First-principles data

Within ωB97M-V/SMD//B3LYP-D4 with no outer waters, the aqueous conversion of [Ni(CH2N5)2(OH)(H2O)3]⁻ (octahedral, triplet, ligand bound by 2 ring N) to [Ni(CH2N5)2(OH)(H2O)]⁻ (square planar, singlet, ligand bound by 2 ring N) (balanced by liquid water; ligand, in any protonation state: 5-aminotetrazolate) (remark: not checked against measurements; a species may have a lower form) is found to have a ΔG⦵ at 25 °C of 34.5 kJ/mol.
Within ωB97M-V/C-PCM//B3LYP-D4, the aqueous oxidation of the Si-Si bond of Si(OH)3-SiH2SiH3 (a cluster model of silicon) by HO2⁻ (3 further explicit waters, etchant at 1 mol/L, multistep oxidation) (remark: this method missed its lab check; the change with temperature is unreliable) is found to have a per-bond log10 TST rate (rate in s⁻¹) for 1 M etchant at T = 80 °C of 7.6.